Crystal  System  Functional  Result
orthorhombic Pbcn (No. 60) HfO2 with La on 6.25% of the cation sublattice, compensating vacancies on 1.56% of the O sublattice and uncompensated vacancies on another 1.56% of the O sublattice  stress-free, Hf30La2O62 SQS supercell, one configuration  r2SCAN+rVV10  effective coordination number of La 5.9; average bond length l_av of La 2.389 Å; effective coordination number of Hf 5.6; average bond length l_av of Hf 2.078 Å; effective coordination number of O 2.8; average bond length l_av of O 2.084 Å
La,H-codoped polar orthorhombic ZrO2 (Pca2₁) with La on 3.12% of cation sites and H on 1.56% of anion sites  stress-free, Zr31LaO63H SQS supercell, one configuration  r2SCAN+rVV10  effective coordination number of La 7.0; average bond length l_av of La 2.366 Å; effective coordination number of Zr 6.7; average bond length l_av of Zr 2.146 Å; effective coordination number of O 3.4; average bond length l_av of O 2.148 Å